Computed values

HSE06 run on ordered Sb₂S₁.₅Se₀.₅Te, 2D sheet finished: calculated electronic band gap = 1.07 eV